Computed values

crystal  system  theory  remark  result
non-crystalline In–Ga–Zn oxide with [In]:[Ga]:[Zn] = 5:1:6  In atom (bonded to 5 O and 1 H; to 5 O without the defect; 1.86 Å from the defect) at an O vacancy holding two H (charge 0; as two H on metals; the missing O was bonded to 4 Zn; nearest metals Zn at 1.9 Å, Zn at 1.9 Å, Zn at 1.9 Å, Zn at 2.2 Å and Ga at 3.5 Å)  HSE06 on r2SCAN geometries  such values missed their lab check, which had only other elements; a learned potential made the glass  indium-115 quadrupolar coupling C_Q -236 MHz
AlCl3* decomposition to AlCl2* + Cl* over Al/Co-terminated CoAl(110) with 17.6 atoms/nm² of predeposited cobalt  0.91 nm² cell  r2SCAN+rVV10//rev-vdW-DF2  the same calculation in rev-vdW-DF2 missed its lab check on clean surfaces' barriers; the energy of spin polarization is rev-vdW-DF2's; an adsorbed state may be short-lived; it may split as it lands; no saddle was found on the path; the slab's lower magnetic state isn't used; further bonds break past the saddle  barrier along the proposed path, relative to the adsorbed reactant 0.18 eV